Calculated properties

Zr₄Mo (space group I4/m) | r2SCAN | electronic density of states near the Fermi level (within about 0.2 eV) 1.169 states/eV per atom | free-carrier plasma energy averaged over all directions 4.146 eV | intraband plasma energy for polarisation parallel to the basal plane 3.996 eV | c-axis Drude plasma frequency 4.430 eV | product of resistivity and electron mean free path, averaged over directions 10.72 10⁻¹⁶ Ω m² | basal-plane ρλ 11.92 10⁻¹⁶ Ω m²
Lu2Mg (space group P63/mmc), on the lattice of Lu2In | r2SCAN | electronic density of states near the Fermi level (within about 0.2 eV) 1.075 states/eV per atom | free-carrier plasma energy averaged over all directions 2.493 eV | intraband plasma energy for polarisation parallel to the basal plane 2.547 eV | c-axis Drude plasma frequency 2.381 eV | product of resistivity and electron mean free path, averaged over directions 20.58 10⁻¹⁶ Ω m² | basal-plane ρλ 19.69 10⁻¹⁶ Ω m²
PbGe5Si2 (space group P3m1) | GFN1-xTB (tight binding) | electronic density of states near the Fermi level (within about 0.2 eV) 0.104 states/eV per atom
BaCo₂Sb₂ (space group I4/mmm) | PBEsol+SOC | electronic density of states near the Fermi level (within about 0.2 eV) 0.672 states/eV per atom | largest local magnetic moment (spin contribution) 0.836 Bohr magnetons | magnitude of the largest atomic orbital magnetic moment 0.071 Bohr magnetons
Nb₂AuC (space group R3m) | HSE06 | electronic density of states near the Fermi level (within about 0.2 eV) 0.547 states/eV per atom | mean Fermi velocity ⟨v_F⟩ 4.874 10⁵ m/s
Y2Cu3Zn (space group R-3m), on the lattice of Y2Ir3Zn | HSE06 | electronic density of states near the Fermi level (within about 0.2 eV) 0.482 states/eV per atom
TaWMo₂N₄ (space group P3̄m1), at 3 GPa | HSE06 | electronic density of states near the Fermi level (within about 0.2 eV) 0.271 states/eV per atom
Ag₄Al (space group Immm) | PBEsol | electronic density of states near the Fermi level (within about 0.2 eV) 0.245 states/eV per atom | modulus of rigidity (Hill average) 32.59 GPa | isotropic Young's modulus in the Voigt–Reuss–Hill (VRH) scheme 89.53 GPa | Voigt-Reuss-Hill Poisson ratio ν_VRH 0.373 | longitudinal wave speed c_L in a polycrystal 4.161 km/s | aggregate shear-wave velocity V_S 1.870 km/s
Sc2ZrN2 (space group R-3m) | vdW-DF3-opt2 | electronic density of states near the Fermi level (within about 0.2 eV) 0.479 states/eV per atom
Cd₃Zr (space group P4/mmm) | rSCAN | electronic density of states near the Fermi level (within about 0.2 eV) 0.443 states/eV per atom | mean Fermi velocity ⟨v_F⟩ 6.783 10⁵ m/s
ZrNiCu₄ (space group F4̄3m) | HSE06 | electronic density of states near the Fermi level (within about 0.2 eV) 0.279 states/eV per atom
Rh₃Zn (space group P6₃/mmc), on the lattice of Cu3Zn | HSE06 | electronic density of states near the Fermi level (within about 0.2 eV) 0.535 states/eV per atom
Y2Ag2Te (space group P-6m2), on the lattice of Y2Cu2Te | MN15-L | electronic density of states near the Fermi level (within about 0.2 eV) 0.531 states/eV per atom
ZrInZn2 (space group P4/mmm) | HSE06 | electronic density of states near the Fermi level (within about 0.2 eV) 0.297 states/eV per atom | modulus of rigidity (Hill average) 64.16 GPa | isotropic Young's modulus in the Voigt–Reuss–Hill (VRH) scheme 157.6 GPa | elastic tensor component C11 175.2 GPa | elastic tensor component C12 64.07 GPa | elastic tensor component C13 60.28 GPa
BaCrF₆ (space group R3̄m), at 12 GPa | SOGGA11 | electronic density of states near the Fermi level (within about 0.2 eV) 0.958 states/eV per atom | spin polarization near the Fermi level 100 % | largest local magnetic moment (spin contribution) 1.909 Bohr magnetons
Sr₂YS₃ (space group P3̄m1), on the lattice of Ca2YS3 | OFR2 | electronic density of states near the Fermi level (within about 0.2 eV) 0.218 states/eV per atom
TaNbSi₂C₄ (space group P3m1), -3% biaxial strain in the (10-10) plane | optB88-vdW (remark: doubtful) | electronic density of states near the Fermi level (within about 0.2 eV) 0.344 states/eV per atom
Zr₂Ag₃ (space group P4/nmm), -2% biaxial strain in the (100) plane | r2SCAN | electronic density of states near the Fermi level (within about 0.2 eV) 0.558 states/eV per atom | strain energy 3.736 meV atom⁻¹ | mean biaxial stress (tension positive) -1.538 GPa
TiNiSi₂ (space group P4/nmm) | r2SCAN | electronic density of states near the Fermi level (within about 0.2 eV) 0.686 states/eV per atom | modulus of rigidity (Hill average) 98.07 GPa | isotropic Young's modulus in the Voigt–Reuss–Hill (VRH) scheme 238.8 GPa | elastic tensor component C11 264.9 GPa | elastic tensor component C12 104.8 GPa | elastic tensor component C13 85.23 GPa
YV2Ga2 (space group I4/mmm), at 15 GPa | r²SCAN+SOC | electronic density of states near the Fermi level (within about 0.2 eV) 0.832 states/eV per atom
Ga₃P₂Bi (space group P3m1) | PBEsol+D3(BJ) | electronic density of states near the Fermi level (within about 0.2 eV) 0.189 states/eV per atom
MgLaNi₂P₂ (space group P3̄m1), -1.5% biaxial strain in the (11-20) plane, other dimensions held | r2SCAN | electronic density of states near the Fermi level (within about 0.2 eV) 0.453 states/eV per atom | strain energy 6.183 meV atom⁻¹ | mean biaxial stress (tension positive) -4.332 GPa
Sc₂ZnAg (space group Fm3̄m) | HSE06 | electronic density of states near the Fermi level (within about 0.2 eV) 0.583 states/eV per atom | mean Fermi velocity ⟨v_F⟩ 6.054 10⁵ m/s
PtAg3Zn4 (space group P4/mmm) | LDA | electronic density of states near the Fermi level (within about 0.2 eV) 0.291 states/eV per atom